{"compound": "β-Si3N4(0001) with 6.0 OH and 6.0 NH per nm²", "system": "one impact of a neutral 25 eV Ar atom, incident along the normal, aimed at a point 0.1 Å from the highest Si atom, on a line that passes 0.96 Å from O 1.2 Å above the top and 1.84 Å from H 1.1 Å above the top, slab at 0 K", "method": "r2SCAN molecular dynamics", "remark": "not checked against measurements; one trajectory, not a mean", "off-normal exit angle of the reflected Ar projectile [degrees]": 15, "change in flight direction of the Ar projectile on reflection [degrees]": 165}
{"compound": "bare MgO(100)", "system": "one impact of a neutral 15 eV Ar atom, incident along the normal, on a line that passes 1.09 Å from O at the top and 1.11 Å from Mg at the top, slab at 0 K", "method": "r2SCAN molecular dynamics", "remark": "not checked against measurements; one trajectory, not a mean", "off-normal exit angle of the reflected Ar projectile [degrees]": 9, "change in flight direction of the Ar projectile on reflection [degrees]": 171}